At the r2SCAN+D3(BJ) level, the potassium copper bromide K2CuBr [Cmcm, orthorhombic] shows a cell volume per atom of 33.8 Å3/atom.
At the DFT-PBEsol level, B1 S3 Sc1 [C2/m, monoclinic] shows a directionally averaged hole effective mass (harmonic mean) of 0.710 m₀, a shear modulus (VRH average) of 47.64 GPa, an aggregate Young's modulus Y (VRH) of 120.3 GPa, a ν (Hill average) of 0.263 and an aggregate compressional wave velocity V_P of 6.844 km s⁻¹.